First-principles data

| crystal | symmetry | system | theory | surface energy [J/m²] |
|---|---|---|---|---|
| tetragonal Nb₅S₂ | I4/mmm | (110) surface plane, 7.1 Å thick film | r²SCAN | 1.6 |